Computed values

When the reaction of the OH⁻ anion with Sn(OH)2F–OSn(OH)3 (model compound for SnO2) that cleaves the Sn–O linkage in water (1 M etchant, +3 explicit H2O, hydrolytic cleavage) is calculated with ωB97M-V/C-PCM//B3LYP-D4 (remark: this method missed its lab check; includes the metal's uptake of water; the metal may hold too few waters; forms with a further bridge, which can be much lower, were left out), the Gibbs energy of the reactant complex relative to the separated reactants (25 °C) is -200.0 kJ/mol and the Gibbs energy of the transition state relative to the separated reactants (Sn-O breaks, 25 °C) is -156.5 kJ/mol.
We ran r²SCAN-D4/SMD//B3LYP-D4 on the aqueous cleavage of the Si-Si bond of Si(OH)F-Si on an edge of a ten-atom silicon cage capped with H, as on a (100) face (a cluster model of silicon), by water (helped by H3PO4) (plus 3 explicit H2O, etchant conc. 1 M, proceeding associatively) (remark: this method missed its lab check) and found that its Gibbs energy of the reactant complex relative to the separated reactants (25 °C) is 4.7 kJ/mol, its Gibbs energy of the first intermediate relative to the separated reactants (adduct, 25 °C) is 75.0 kJ/mol, its Gibbs energy of the second transition state relative to the separated reactants (Si-Si breaks, 25 °C) is 80.5 kJ/mol, its Gibbs energy of the second intermediate relative to the separated reactants (with the bond broken and a new group on the center, 25 °C) is 56.3 kJ/mol, its Gibbs energy of the third transition state relative to the separated reactants (H transfer, 25 °C) is 56.2 kJ/mol and its Gibbs energy of the product complex relative to the separated reactants (25 °C) is -64.4 kJ/mol.
We ran ωB97M-V/C-PCM//B3LYP-D4 on the hydrolysis of the Si–Cl bond in Si(SiH3)3–Cl (a cluster model of halogen-etched silicon) in aqueous solution (direct pathway with no adduct intermediate, in pure water, 6 extra water molecules treated explicitly) (remark: this method missed its lab check) and found that its Gibbs energy of the reactant complex relative to the separated reactants (25 °C) is 23.7 kJ/mol, its Gibbs energy of the transition state relative to the separated reactants (Si-O forms, Si-Cl breaks and H transfer, 25 °C) is 41.3 kJ/mol and its Gibbs energy of the product complex relative to the separated reactants (25 °C) is 5.6 kJ/mol.
When Ge-Ge bond cleavage in Ge(GeH3)(OH)F-GeH3 (a cluster model of germanium) by HF2⁻ in aqueous solution (plus 3 explicit H2O, etchant conc. 1 M, proceeding associatively) is calculated with LC-ωPBE-D3(BJ)/SMD//B3LYP-D4 (remark: this method missed its lab check), the Gibbs energy of the reactant complex relative to the separated reactants (25 °C) is 20.1 kJ/mol, the Gibbs energy of the first intermediate relative to the separated reactants (adduct, 25 °C) is 25.3 kJ/mol, the Gibbs energy of the second intermediate relative to the separated reactants (with the bond broken and a new group on the center, 25 °C) is 135.7 kJ/mol, the Gibbs energy of the third transition state relative to the separated reactants (H transfer, 25 °C) is 138.2 kJ/mol and the Gibbs energy of the product complex relative to the separated reactants (25 °C) is 1.2 kJ/mol.
We ran r²SCAN-D4/SMD//B3LYP-D4 on water attack on cluster-modeled SiGe (Si(GeH3)(OH)2-GeH3) with Si-Ge bond rupture in aqueous solution (6 additional explicit water molecules, pure water, associative mechanism) (remark: this method missed its lab check) and found that its Gibbs energy of the reactant complex relative to the separated reactants (25 °C) is 3.7 kJ/mol, its Gibbs energy of the first transition state relative to the separated reactants (Si-O forms, 25 °C) is 54.1 kJ/mol, its Gibbs energy of the first intermediate relative to the separated reactants (adduct, 25 °C) is 47.8 kJ/mol, its Gibbs energy of the second transition state relative to the separated reactants (Si-Ge breaks and H transfer, 25 °C) is 57.0 kJ/mol, its Gibbs energy of the second intermediate relative to the separated reactants (with the bond broken and a new group on the center, 25 °C) is 31.0 kJ/mol and its Gibbs energy of the product complex relative to the separated reactants (25 °C) is -86.8 kJ/mol.
We ran PBE0-D3(BJ)/SMD//B3LYP-D4 on HF attack on a SiF3-NHCH3 cluster representing SiCN with Si–N bond rupture in aqueous medium (plus 3 explicit H2O, etchant conc. 1 M, proceeding associatively) (remark: this method missed its lab check) and found that its Gibbs energy of the reactant complex relative to the separated reactants (25 °C) is 28.0 kJ/mol, its Gibbs energy of the first transition state relative to the separated reactants (Si-F forms and 2 H transfers, 25 °C) is 33.2 kJ/mol, its Gibbs energy of the first intermediate relative to the separated reactants (adduct, 25 °C) is -0.1 kJ/mol, its Gibbs energy of the second intermediate relative to the separated reactants (adduct, 25 °C) is -57.4 kJ/mol, its Gibbs energy of the third transition state relative to the separated reactants (Si-O forms, 25 °C) is -41.2 kJ/mol and its Gibbs energy of the third intermediate relative to the separated reactants (adduct, 25 °C) is -75.3 kJ/mol.
We ran ωB97M-V/C-PCM//B3LYP-D4 on the aqueous cleavage of the Si-O bond of Si(NH2)3-OSiH3 (a cluster model of silicon oxynitride) by HF2⁻ with NH4⁺ (3 further explicit waters, etchant at 1 mol/L, its parts already together, associative path) (remark: this method missed its lab check) and found that its Gibbs energy of the reactant complex relative to the separated reactants (25 °C) is 27.9 kJ/mol, its Gibbs energy of the first transition state relative to the separated reactants (Si-F forms, 25 °C) is 38.7 kJ/mol, its Gibbs energy of the first intermediate relative to the separated reactants (adduct, 25 °C) is -30.9 kJ/mol, its Gibbs energy of the second transition state relative to the separated reactants (H transfer, 25 °C) is -16.5 kJ/mol, its Gibbs energy of the second intermediate relative to the separated reactants (adduct, 25 °C) is -17.4 kJ/mol and its Gibbs energy of the third transition state relative to the separated reactants (Si-O forms and H transfer, 25 °C) is 17.8 kJ/mol.
When the aqueous cleavage of the Si-Si bond of SiH2F-SiH3 (a cluster model of silicon) by F⁻ with NH4⁺ (3 further explicit waters, etchant at 1 mol/L, its parts already together, associative path) is calculated with PBE0-D3(BJ)/SMD//B3LYP-D4 (remark: this method missed its lab check), the Gibbs energy of the reactant complex relative to the separated reactants (25 °C) is 24.9 kJ/mol, the Gibbs energy of the first intermediate relative to the separated reactants (adduct, 25 °C) is 2.2 kJ/mol, the Gibbs energy of the second transition state relative to the separated reactants (Si-O forms and Si-Si breaks, 25 °C) is 68.4 kJ/mol, the Gibbs energy of the second intermediate relative to the separated reactants (with the bond broken and a new group on the center, 25 °C) is 56.5 kJ/mol, the Gibbs energy of the third transition state relative to the separated reactants (2 H transfers, 25 °C) is 62.6 kJ/mol and the Gibbs energy of the product complex relative to the separated reactants (25 °C) is -84.0 kJ/mol.
When Si–N bond cleavage by aqueous HF2⁻ in the silicon nitride cluster model SiF3-N(SiH3)2 (plus 2 explicit H2O, etchant conc. 1 M, proceeding associatively) is calculated with DLPNO-CCSD(T)/CBS//B3LYP-D4 plus ωB97M-V/SMD solvation (remark: this method missed its lab check), the Gibbs energy of the reactant complex relative to the separated reactants (25 °C) is 25.6 kJ/mol, the Gibbs energy of the first transition state relative to the separated reactants (Si-F forms and H transfer, 25 °C) is 28.1 kJ/mol, the Gibbs energy of the first intermediate relative to the separated reactants (adduct, 25 °C) is -19.8 kJ/mol, the Gibbs energy of the second transition state relative to the separated reactants (Si-F forms and H transfer, 25 °C) is 14.4 kJ/mol, the Gibbs energy of the second intermediate relative to the separated reactants (adduct, 25 °C) is 12.8 kJ/mol and the Gibbs energy of the third transition state relative to the separated reactants (2 H transfers, 25 °C) is 31.5 kJ/mol.
We ran ωB97M-V/C-PCM//B3LYP-D4 on the aqueous cleavage of the Si-O bond of Si(OSiH3)(OH)2-OH (a cluster model of SiO2) by water (3 further explicit waters, in pure water, associative path) (remark: this method missed its lab check) and found that its Gibbs energy of the reactant complex relative to the separated reactants (25 °C) is 9.4 kJ/mol, its Gibbs energy of the first transition state relative to the separated reactants (Si-O forms, 25 °C) is 57.6 kJ/mol, its Gibbs energy of the first intermediate relative to the separated reactants (adduct, 25 °C) is 58.3 kJ/mol, its Gibbs energy of the second intermediate relative to the separated reactants (adduct, 25 °C) is 92.1 kJ/mol, its Gibbs energy of the third intermediate relative to the separated reactants (adduct, 25 °C) is 52.7 kJ/mol and its Gibbs energy of the fourth transition state relative to the separated reactants (Si-O breaks, 25 °C) is 56.4 kJ/mol.
We ran ωB97M-V/C-PCM//B3LYP-D4 on the aqueous cleavage of the Si-O bond of Si(OH)3-OH by H3PO4 (6 further explicit waters, etchant at 1 mol/L, associative path) (remark: this method missed its lab check) and found that its Gibbs energy of the reactant complex relative to the separated reactants (25 °C) is 29.9 kJ/mol, its Gibbs energy of the first transition state relative to the separated reactants (Si-O forms, 25 °C) is 69.9 kJ/mol, its Gibbs energy of the first intermediate relative to the separated reactants (adduct, 25 °C) is 64.2 kJ/mol, its Gibbs energy of the second transition state relative to the separated reactants (H transfer, 25 °C) is 67.8 kJ/mol, its Gibbs energy of the second intermediate relative to the separated reactants (adduct, 25 °C) is 59.2 kJ/mol and its Gibbs energy of the third transition state relative to the separated reactants (Si-O breaks, 25 °C) is 71.3 kJ/mol.
We ran LC-ωPBE-D3(BJ)/SMD//B3LYP-D4 on the aqueous oxidation of the Si-Sb bond of SiH2(OH)-SbH2 (a cluster model of antimony-doped silicon) by H2O2 with HF (+3 explicit H2O, [preassociated etchant] = 1 M, one-step oxidation) (remark: this method missed its lab check) and found that its Gibbs energy of the reactant complex relative to the separated reactants (25 °C) is 17.4 kJ/mol, its Gibbs energy of the transition state relative to the separated reactants (Si-O forms, Sb-O forms, Si-Sb breaks, O-O breaks and 3 H transfers, 25 °C) is 103.3 kJ/mol and its Gibbs energy of the product complex relative to the separated reactants (25 °C) is -427.1 kJ/mol.
We ran r²SCAN-D4/SMD//B3LYP-D4 on the HCl-mediated splitting of the Zr–O bond in the ZrF3-OSi(OH)3 cluster model of zirconium silicate in aqueous media (1 M pre-complexed etchant, +3 explicit H2O, new metal-ligand bond forms first) (remark: this method missed its lab check; includes the metal's uptake of water; the metal may hold too few waters; forms with a further bridge, which can be much lower, were left out) and found that its Gibbs energy of the reactant complex relative to the separated reactants (25 °C) is -66.2 kJ/mol, its Gibbs energy of the first transition state relative to the separated reactants (Zr-Cl forms, 25 °C) is -25.2 kJ/mol, its Gibbs energy of the first intermediate relative to the separated reactants (with the bond whole and a new group other than water on the metal, 25 °C) is -53.8 kJ/mol, its Gibbs energy of the second intermediate relative to the separated reactants (with the bond whole and a new group other than water on the metal, 25 °C) is -61.0 kJ/mol, its Gibbs energy of the third transition state relative to the separated reactants (Zr-O breaks, 25 °C) is -39.0 kJ/mol and its Gibbs energy of the product complex relative to the separated reactants (25 °C) is -62.1 kJ/mol.
We ran ωB97M-V/SMD//B3LYP-D4 on the aqueous reaction in which H2SO5 oxidizes SiH3-H at its Si–H bond (+3 explicit H2O, [preassociated etchant] = 1 M, one-step oxidation) (remark: this method missed its lab check) and found that its Gibbs energy of the reactant complex relative to the separated reactants (25 °C) is 26.0 kJ/mol and its Gibbs energy of the product complex relative to the separated reactants (25 °C) is -407.7 kJ/mol.
We ran PBE0-D3(BJ)/SMD//B3LYP-D4 on Ge–O bond cleavage in Ge(OH)3-OSiH3 (a cluster model of SiGe oxide) by H3PO4 in aqueous solution (associative path, 1 extra explicit water, 1 M etchant) (remark: this method missed its lab check) and found that its Gibbs energy of the reactant complex relative to the separated reactants (25 °C) is 9.3 kJ/mol, its Gibbs energy of the first transition state relative to the separated reactants (Ge-O forms, 25 °C) is 20.9 kJ/mol, its Gibbs energy of the first intermediate relative to the separated reactants (adduct, 25 °C) is 12.5 kJ/mol, its Gibbs energy of the second transition state relative to the separated reactants (H transfer, 25 °C) is 37.7 kJ/mol, its Gibbs energy of the second intermediate relative to the separated reactants (adduct, 25 °C) is 32.8 kJ/mol and its Gibbs energy of the third transition state relative to the separated reactants (Ge-O breaks, 25 °C) is 36.2 kJ/mol.
When the aqueous reaction between the NH2O⁻ anion and Si(OH)3-H that breaks the Si–H bond (plus 3 explicit H2O, etchant conc. 1 M, proceeding associatively) is calculated with LC-ωPBE-D3(BJ)/SMD//B3LYP-D4 (remark: this method missed its lab check), the Gibbs energy of the reactant complex relative to the separated reactants (25 °C) is -27.0 kJ/mol, the Gibbs energy of the first transition state relative to the separated reactants (Si-O forms, 25 °C) is 14.7 kJ/mol, the Gibbs energy of the first intermediate relative to the separated reactants (adduct, 25 °C) is 3.1 kJ/mol, the Gibbs energy of the second transition state relative to the separated reactants (Si-H breaks, 25 °C) is 43.4 kJ/mol, the Gibbs energy of the second intermediate relative to the separated reactants (with the bond broken and a new group on the center, 25 °C) is 18.6 kJ/mol and the Gibbs energy of the product complex relative to the separated reactants (25 °C) is -89.3 kJ/mol.
When the aqueous oxidation of the Ge-H bond of GeH2(GeH3)-H (a germanium cluster model) by H2O2 with HF (+3 explicit H2O, [preassociated etchant] = 1 M, one-step oxidation) is calculated with LC-ωPBE-D3(BJ)/SMD//B3LYP-D4 (remark: this method missed its lab check), the Gibbs energy of the reactant complex relative to the separated reactants (25 °C) is 19.5 kJ/mol, the Gibbs energy of the transition state relative to the separated reactants (Ge-O forms, H-O forms, Ge-H breaks, O-O breaks and H transfer, 25 °C) is 170.9 kJ/mol and the Gibbs energy of the product complex relative to the separated reactants (25 °C) is -345.5 kJ/mol.
We ran LC-ωPBE-D3(BJ)/SMD//B3LYP-D4 on Si(SiH3)3-H + F⁻ (aqueous Si-H cleavage, Si cluster model) (plus 6 explicit H2O, etchant conc. 1 M, proceeding associatively) (remark: this method missed its lab check) and found that its Gibbs energy of the reactant complex relative to the separated reactants (25 °C) is 26.5 kJ/mol, its Gibbs energy of the first transition state relative to the separated reactants (Si-F forms, 25 °C) is 63.3 kJ/mol, its Gibbs energy of the intermediate relative to the separated reactants (adduct, 25 °C) is 62.2 kJ/mol, its Gibbs energy of the second transition state relative to the separated reactants (Si-H breaks and H transfer, 25 °C) is 119.9 kJ/mol and its Gibbs energy of the product complex relative to the separated reactants (25 °C) is 4.8 kJ/mol.
When Si nitride Si-N scission by HF (Si(OH)3-NH2 cluster, aqueous phase) (associative path, 1 extra explicit water, 1 M etchant) is calculated with ωB97M-V/C-PCM//B3LYP-D4 (remark: this method missed its lab check), the Gibbs energy of the reactant complex relative to the separated reactants (25 °C) is 14.0 kJ/mol, the Gibbs energy of the first transition state relative to the separated reactants (Si-F forms, 25 °C) is 33.7 kJ/mol, the Gibbs energy of the intermediate relative to the separated reactants (adduct, 25 °C) is -49.5 kJ/mol, the Gibbs energy of the second transition state relative to the separated reactants (Si-N breaks, 25 °C) is -36.5 kJ/mol and the Gibbs energy of the product complex relative to the separated reactants (25 °C) is -43.8 kJ/mol.
We ran LC-ωPBE-D3(BJ)/SMD//B3LYP-D4 on the aqueous cleavage of the Ge-Ge bond of GeH3-GeH3 (a cluster model of germanium) by HF with H3O⁺ (adduct-free direct pathway, 1 M etchant as a preformed complex, 3 added explicit waters) (remark: this method missed its lab check) and found that its Gibbs energy of the reactant complex relative to the separated reactants (25 °C) is 29.0 kJ/mol and its Gibbs energy of the product complex relative to the separated reactants (25 °C) is 21.3 kJ/mol.
We ran ωB97M-V/SMD//B3LYP-D4 on combined attack by H3PO4(aq) and H3O⁺(aq) on the SiON model cluster Si(NH2)2(OH)-OSiH3 with rupture of the Si–O bond (3 extra explicit H2O, [preassociated etchant] = 1 M, associative mechanism) (remark: this method missed its lab check) and found that its Gibbs energy of the reactant complex relative to the separated reactants (25 °C) is -12.2 kJ/mol, its Gibbs energy of the first transition state relative to the separated reactants (Si-O forms and H transfer, 25 °C) is -7.8 kJ/mol, its Gibbs energy of the first intermediate relative to the separated reactants (adduct, 25 °C) is -34.7 kJ/mol, its Gibbs energy of the second transition state relative to the separated reactants (H transfer, 25 °C) is -12.8 kJ/mol, its Gibbs energy of the second intermediate relative to the separated reactants (adduct, 25 °C) is -20.6 kJ/mol and its Gibbs energy of the third transition state relative to the separated reactants (H transfer, 25 °C) is -6.1 kJ/mol.
When the acid hydrolysis reaction of SiF3-OGa(OH)2(H2O) with H3O⁺ (aqueous Si–O cleavage, Ga silicate cluster model) (plus 3 explicit H2O, etchant conc. 1 M, proceeding associatively) is calculated with r²SCAN-D4/SMD//B3LYP-D4 (remark: this method missed its lab check; includes the metal's uptake of water; the metal may hold too few waters; forms with a further bridge, which can be much lower, were left out), the Gibbs energy of the reactant complex relative to the separated reactants (25 °C) is -20.5 kJ/mol, the Gibbs energy of the first transition state relative to the separated reactants (Si-O forms, 25 °C) is 11.2 kJ/mol, the Gibbs energy of the first intermediate relative to the separated reactants (adduct, 25 °C) is -0.8 kJ/mol, the Gibbs energy of the second intermediate relative to the separated reactants (adduct, 25 °C) is -13.8 kJ/mol, the Gibbs energy of the third transition state relative to the separated reactants (2 H transfers, 25 °C) is 1.1 kJ/mol and the Gibbs energy of the third intermediate relative to the separated reactants (adduct, 25 °C) is -8.0 kJ/mol.
We ran ωB97M-V/SMD//B3LYP-D4 on HF2⁻-mediated Si–N bond breaking with NH4⁺ participation in the SiCN model compound Si(CH3)3-NHSiH3 in water (adduct-free direct pathway, 1 M etchant as a preformed complex, 3 added explicit waters) (remark: this method missed its lab check) and found that its Gibbs energy of the reactant complex relative to the separated reactants (25 °C) is 29.2 kJ/mol, its Gibbs energy of the transition state relative to the separated reactants (Si-F forms and Si-N breaks, 25 °C) is 62.3 kJ/mol and its Gibbs energy of the product complex relative to the separated reactants (25 °C) is -8.7 kJ/mol.
When the aqueous oxidation of the Si-H bond of Si-H on the dimer of a nine-atom cage cut from Si(100) and capped with H (a cluster model of silicon) by peracetic acid with HF (3 further explicit waters, etchant at 1 mol/L, its parts already together, one-step oxidation) is calculated with r²SCAN-D4/SMD//B3LYP-D4 (remark: this method missed its lab check), the Gibbs energy of the reactant complex relative to the separated reactants (25 °C) is 23.3 kJ/mol, the Gibbs energy of the transition state relative to the separated reactants (Si-O forms, H-O forms, Si-H breaks, O-O breaks and 4 H transfers, 25 °C) is 81.4 kJ/mol and the Gibbs energy of the product complex relative to the separated reactants (25 °C) is -379.3 kJ/mol.